hcp Ru (21-31) twin grain boundary with H solute atoms, interstitial solute, areal density 3.21 nm⁻²; DFT (r2SCAN); smallest distance between an hydrogen atom and any ruthenium atom 1.88 Å; Q_Bader of solute H -0.21 e; segregation-induced normal expansion of the grain boundary, relative to the undecorated boundary 0.06 Å